compound	symmetry	system	method	remark	result	expt.
CaHfO3	R-3	(11-20) surface, 8.3 Å film	HSE06	-	theoretical minimum direct band gap 5.278 eV	-
Ba-Rh-Pd-Ga compound Ba2RhPdGa	P4/nmm	-	PBEsol	-	C44 8.33 GPa; VRH Poisson's ratio 0.306; longitudinal sound velocity vl (polycrystalline) 2.956 km/s; transverse acoustic velocity vT in polycrystalline form 1.561 km/s; elastic-constant Debye temperature TD 170.1 K	-
Mg2Pb2Se3Te	P1	(010) face, 4.2 Å thick	MS1	-	electron affinity (EA) 2.97 eV	-
ScCuIn	P63/mmc	neutral Sc interstitial, 36-atom cell	r²SCAN	-	electronic density of states near the Fermi level (within about 0.4 eV) 0.622 states/eV per atom	-
Sc-Rh-Sn compound Sc2Rh3Sn2	R3m	Si on the Sn site (11-fold site), 1 in every 8 substituted	HSE06	-	substitutional energy 0.28 eV	-
L12 FePd3	Pm-3m	Bi substituting for Pd, 1 in 24	HISS	-	electronic density of states near the Fermi level (within about 0.4 eV) 0.332 states/eV per atom; degree of spin polarisation around EF -30.90 %; largest single-site spin moment (m_max) 3.930 Bohr magnetons	-
YAlGeO5	Pbam	F on the O site (next to 2 Ge), 1 in every 20 substituted	r²SCAN	-	length of lattice vector a 7.228 Å; b-axis length 8.418 Å; cell parameter along the c axis 5.677 Å; average bond length at the dopant site (2 nearest neighbors) 2.215 Å; atomic volume change ΔΩ/Ω0 1.985 %	-
Ba2LaTaO6 (barium lanthanum tantalum oxide)	R-3	Lu on the Ta site, 1 in every 4 substituted	PBEsol	doubtful: the moment doesn't fit the electron count, so bands are partly filled on this k-mesh	theoretical largest energy gap near the Fermi level 3.407 eV; theoretical ε(lowest unoccupied) − ε(highest occupied) 0.000 eV	-
Tl2RuCl2Br4	C2/m	(001) face, 5.8 Å thick	PET-OMat-S (machine-learned potential)	-	surface formation energy 0.02 J/m^2	-
Mg3RhCu2In3	P-62m	(10-10) surface, 19.7 Å film	SOGGA	-	electron work function 4.10 eV	-
Mg-Sc-Au compound Mg4Sc5Au	P4/mmm	neutral Mg vacancy (8-fold site), 40-atom supercell, elemental reference states	SOGGA	doubtful: it includes the strain energy of another functional's geometry	E_form 2.01 eV	-
NiCr2S4 (nickel chromium sulfide)	C2/m	(001) face, 10.3 Å thick	PBEsol	-	electronic density of states near the Fermi level (within about 0.2 eV) 0.576 states/eV per atom; degree of spin polarisation around EF 7.02 %; largest single-site spin moment (m_max) 2.115 Bohr magnetons	-
SrInN (strontium indium nitride)	P4/nmm	(100) face, 3.8 Å thick	vdW-DF2	-	ionization potential 2.56 eV	-
ZrAsS	Immm	(100) surface, 5.4 Å film	MS0	-	electron work function 3.46 eV	-
Au-Cu-In-Sn compound AuCu2InSn4	P-3m1	Ni on the Cu site, 1 in every 8 substituted	HSE12	-	electronic density of states near the Fermi level (within about 0.4 eV) 0.352 states/eV per atom	-
La2NiCuGe2 (lanthanum nickel copper germanide)	P-6m2	Zr on the La site, 1 in every 8 substituted	SOGGA	doubtful: it includes the strain energy of another functional's geometry	substitutional energy 0.54 eV	-
MgPtP (magnesium platinum phosphide)	Pmc21	O on the P site (site 1 of 2), 1 in every 8 substituted	r2SCAN-L	-	electronic density of states near the Fermi level (within about 0.4 eV) 0.280 states/eV per atom	-
CuI2Cl	P21/m	-	SevenNet-l3i5 (machine-learned potential)	-	heat of formation -0.30 eV/atom	-
W4Ir5Zn	P4/mmm	-	PBEsol	-	cell volume per atom 14.5 Å³ per atom	-
CuSn2	Pnma	(001) surface, 5.9 Å film	r²SCAN	-	electron work function 4.41 eV	-
Cd2SnS2Se	P3m1	(11-20) face, 4.0 Å thick	r²SCAN	-	surface formation energy 0.22 J/m^2	-
Sr4GeSeI2	P2/m	neutral I vacancy (site 2 of 2), 32-atom supercell, elemental reference states	PBEsol	-	E_form 3.70 eV	-
SrCu3O4 (strontium copper oxide)	Pm-3n	-	r2SCAN+SOC	-	electronic density of states near the Fermi level (within about 0.4 eV) 0.411 states/eV per atom	-
CaGaBSnO6	R3	-	PBEsol	doubtful	mh* (harmonic average over directions) 1.306 m_0	-
Ti-Nb-In compound Ti2NbIn	Fm-3m	(110) face, 4.6 Å thick	PBEsol	-	surface formation energy 1.86 J/m^2	-
barium zirconate	I4/mcm	Ge on the O site (4-fold site), 1 in every 24 substituted	HSE06	-	theoretical largest energy gap near the Fermi level 1.749 eV; theoretical ε(lowest unoccupied) − ε(highest occupied) 1.522 eV; total magnetization of the cell 2 Bohr magnetons; largest single-site spin moment (m_max) 0.703 Bohr magnetons	undoped BaZrO3 (cubic perovskite, Pm-3m): band gap 5.3 eV
Pd2Te2SeS	-	Cl substituting for Se in a sheet, 1 in 4	rVV10	-	substitutional energy -0.51 eV	-
Ga3S4	I41/amd	Cd substituting for Ga (4-fold site), 1 in 12	OFR2	doubtful: it includes the strain energy of another functional's geometry	substitutional energy -0.62 eV	-
Sr-Ga compound SrGa5	P6/mmm	(11-20) face, 11.4 Å thick	optB88-vdW	-	electron work function 3.58 eV	-
Ag-Al compound Ag4Al3	Cm	(010) face, 5.9 Å thick	HSE06	-	theoretical Eg 0.00 eV	-
Ag2AlBSe4	I-4	(100) face, 5.8 Å thick	PBEsol	-	ionization potential 5.84 eV	-
Hf4ZrS8Te2	C2/m	2D form, number of layers: 1	HSE06+D3	-	theoretical minimum direct band gap 0.790 eV	-